Calculated properties

O-exchanged, initially bare NbN(100) (10.3 N nm⁻² replaced), 0.78 nm² supercell; r2SCAN+rVV10 (remark: a rebuilt layer, which a real surface needn't reach); average Bader charge, before surface modification, on surface Nb atoms that receive 1 added O: 1.63 e; average Bader charge on surface Nb atoms with 1 added O, after surface modification: 1.46 e; starting mean length of the surviving Nb–N back bonds at surface Nb to which 1 added O will be bonded: 2.228 angstrom; mean bond distance from surface Nb carrying 1 added O to its back-bonded N neighbours, intact bonds, after modification: 2.227 angstrom